DFT results

Sr<sub>3</sub>GeN<sub>3</sub> (space group R-3, rhombohedral) | r²SCAN + spin-orbit coupling (remark: The undoped crystal's own electrons and holes change the coefficient by 10 μV/K or more up to 10¹⁹ per cm³ at 600 K and up to 10²⁰ at 900 K, and the second set's often at heavier doping and lower temperature too. Those values, of which some even have their sign reversed, hang on the gap, and on giving electrons and holes the same relaxation time. r2SCAN usually makes a gap too narrow. HSE06 gives these bands a gap of 0.79 eV) | S (undoped, 300 K): -11 uV/K | S (undoped, 600 K): -33 uV/K | S (undoped, 900 K): -45 uV/K
Ti<sub>3</sub>AlC<sub>2</sub> MAX phase | HSE06 + spin-orbit coupling | S (undoped, 300 K): 8 uV/K | S (undoped, 600 K): 10 uV/K | S (undoped, 900 K): 12 uV/K
HgPdP<sub>2</sub>O<sub>7</sub> (space group C2/c, monoclinic) | r²SCAN + spin-orbit coupling (remark: The undoped crystal's own electrons and holes change the coefficient by 10 μV/K or more up to 10¹⁸ per cm³ at 900 K, and the second set's often at heavier doping and lower temperature too. Those values hang on the gap, and on giving electrons and holes the same relaxation time. r2SCAN usually makes a gap too narrow. HSE06 gives these bands a gap of 3.38 eV; The holes are so heavy that they may hop rather than move in bands, which the calculation assumes) | Seebeck coefficient along the maximum-conductivity direction at zero doping and T = 900 K: -547 uV/K | undoped Seebeck coefficient along the second-best conducting direction at 900 K: -932 uV/K | Seebeck coefficient α without doping (third most conductive axis, T = 900 K): -830 uV/K
orthorhombic CuS | r²SCAN + spin-orbit coupling (remark: The undoped crystal's own electrons and holes change the coefficient by 10 μV/K or more up to 10²¹ per cm³ at 300 K, up to 10²¹ at 600 K and up to 10²¹ at 900 K, and the second set's often at heavier doping and lower temperature too. Those values hang on the overlap, and on giving electrons and holes the same relaxation time. r2SCAN can close a real gap. HSE06 gives these bands no gap) | S (undoped, 300 K): 8 uV/K | S (undoped, 600 K): 16 uV/K | S (undoped, 900 K): 24 uV/K